DFT results

The V$_{O}$–F$_{O}$ center in monoclinic zirconium oxide (P2$_1$/c) (charge 0, spin 1/2, on the O site with 4 Zr at a mean 2.21 Å and the O site with 3 Zr at a mean 2.09 Å, about C1 symmetry, nucleus: Zr with 6 O at 2.09 to 2.26 Å, 3.34 Å from the atom with the most spin) was studied in PBEsol on HSE06 geometries, where its net spin on the atom (in its Voronoi cell) equals 0.139 electrons.
Within r2SCAN on HSE06 geometries, the O$_{i}$–H$_{i}$ center in ferroelectric orthorhombic hafnium dioxide (charge 0, spin 1/2, about C1 symmetry, nucleus: Hf with 7 O at 2.09 to 2.21 Å, 3.6 Å from the atom with the most spin) (remark: this charge is never the stable one; the electron may be partly the host's own) is found to have a net spin on the atom (in its Voronoi cell) of 0.002 electrons.
Within PBEsol on HSE06 geometries, the point defect Ta$_{i}$ in beta-trisilicon tetranitride (charge +2, spin 3/2, about S6 symmetry, nucleus: Si with 4 N at 1.73 to 1.74 Å, 5.76 Å from the atom with the most spin, mean of 6 alike) is found to have a net spin on the atom (in its Voronoi cell) of 0.001 electrons.
Cu on Si's site in diamond cubic Si (Fd-3m) (charge 0, spin 1/2, about Cs symmetry, nucleus: Si with 4 Si at 2.36 to 2.37 Å, 3.87 Å from the atom with the most spin, mean of 2 alike) was studied in hybrid DFT (HSE06) (remark: not the lowest state that a search found; not HSE06's ground state; may be spin-contaminated; sensitive to the k-mesh), where its net spin on the atom (in its Voronoi cell) equals 0.025 electrons, its net s spin on the atom (in its PAW sphere) equals 0.002 electrons, its net p spin on the atom (in its PAW sphere) equals 0.011 electrons and its net d spin on the atom (in its PAW sphere) equals 0.001 electrons.
Within DD-PBE0 on HSE06 geometries, a vacancy of Si in zinc-blende SiGe (F-43m) (an ordered alloy, charge -1, spin 3/2, about Td symmetry, nucleus: Ge with 4 Si at 2.40 to 2.41 Å, 4.07 Å from the atom with the most spin, mean of 12 alike) is found to have a net spin on the atom (in its Voronoi cell) of 0.033 electrons.
Within DD-PBE0 on HSE06 geometries, a vacancy of O next to a vacancy of Sn in rutile SnO2 (P42/mnm) (charge -1, spin 1/2, about C1 symmetry, nucleus: Sn with 6 O at 1.93 to 2.13 Å, 2.09 Å from the atom with the most spin) is found to have a net spin on the atom (in its Voronoi cell) of -0.005 electrons.
Within r2SCAN on HSE06 geometries, the point defect V$_{P}$ in zincblende gallium monophosphide (charge -2, spin 1/2, about C2 symmetry, nucleus: P with 4 Ga at 2.34 to 2.41 Å, 2.41 Å from the atom with the most spin, mean of 2 alike) (remark: this charge is never the stable one) is found to have a net spin on the atom (in its Voronoi cell) of 0.037 electrons.
Within r2SCAN on HSE06 geometries, the H$_{i}$–C$_{i}$ center in 4H-carborundum (4H polytype, charge 0, spin 1/2, about Cs symmetry, nucleus: C with 1 C at 1.40 Å and 2 Si at 1.77 to 1.78 Å, part of the defect and with the most spin) is found to have a net spin on the atom (in its Voronoi cell) of 0.590 electrons.